AlH2(N(CH3)3) adsorbed on Al-terminated Al3Ti(110) was studied in optB88-vdW//rev-vdW-DF2 (remark: the same calculation in rev-vdW-DF2 missed its lab check), where its formation energy (against Al(s), CH4(g), NH3(g) and H2(g)) equals 1.02 eV. one added water molecule (whole or as two hydroxyls) in amorphous In-Zn oxide (In:Zn = 1:3) (mean over sites beside voids, Fermi level at the conduction band minimum, against water vapour) was studied in HISS (remark: a learned potential made the glass; not checked against measurements, and a related check on crystals missed; without dispersion; the sites that gave a value needn't be typical), where its formation energy (charge 0, as a whole molecule) equals -0.47 eV.